Computed values

At the PBEsol on HSE06 geometries level, Zn on Ga's site next to Zn on Ga's site in beta-Ga2O3 (C2/m) (charge -1, spin 1/2, on the Ga site with 4 O at a mean 1.84 Å and the Ga site with 4 O at a mean 1.84 Å, about Cs symmetry, nucleus: Ga with 6 O at 1.89 to 2.11 Å, 3.54 Å from the atom with the most spin) (remark: the isotropic part lacks core polarization) shows a ⁶⁹Ga isotropic hyperfine coupling of -7.13 MHz and a b(⁶⁹Ga) (axial hf term, A∥ = a + 2b) of 0.46 MHz. According to DD-PBE0 on HSE06 geometries, Cd on Ga's site next to interstitial F in wurtzite GaN (P63mc) (charge -1, spin 1/2, about C1 symmetry, nucleus: Ga with 4 N at 1.96 to 2.02 Å and 1 F at 1.99 Å, 2.02 Å from the atom with the most spin) (remark: the isotropic part lacks core polarization) has a ⁶⁹Ga isotropic hyperfine coupling of -58.8 MHz and a b(⁶⁹Ga) (axial hf term, A∥ = a + 2b) of -1.35 MHz.